DFT results

Within r²SCAN+rVV10//rev-vdW-DF2, the reaction CH₃CH₂OH* + Br* → CH₃CH₂O* + HBr* on the Mo(110) surface (remark: not checked against measurements) is found to have a ΔE_rxn (species adsorbed separately) of 1.06 eV.
Within optB88-vdW//r²SCAN+rVV10, the reaction RuO4 → RuO3* + O* at a full inhibitor layer of hexanethiol (bound by HexSH → C6H13S* + ½ H2; 5.7 per nm²) on bare Ru(0001) surface (1.57 nm² cell) (remark: not checked against measurements; other bonds change too; the inhibitors move aside, over an unknown barrier) is found to have an E(adsorbed products) − E(separated reactants) of -2.93 eV.
Within optB88-vdW//rev-vdW-DF2, COH* → CO* + H* on Ir(111) (remark: not checked against measurements) is found to have a ΔE_rxn (species adsorbed separately) of -0.80 eV.
The reaction O-H* + Ru(cymene)(chd) → O-Ru(chd)(cymene·H)* (Ru(cymene)(chd) = (1,3-cyclohexadiene)(p-cymene)ruthenium) at a full inhibitor layer of acetic acid (bound by AcOH + OH* → C2H3O2* + H2O; 3.4 per nm²), less one molecule per cell, on a-SiO₂ (4.1 OH/nm²) (1.45 nm² cell) was studied in optB88-vdW//r²SCAN+rVV10 (remark: not checked against measurements; one patch of a glass that a learned potential made; the slab has a lower form), where its E(adsorbed products) − E(separated reactants) equals -0.36 eV.
the reaction chd* → cyclo[CH2CHCHCHCHCH]* + H* on Rh(211) (chd: 1,3-cyclohexadiene) was studied in rev-vdW-DF2 (remark: not checked against measurements), where its ΔE_rxn (species adsorbed separately) equals -0.32 eV.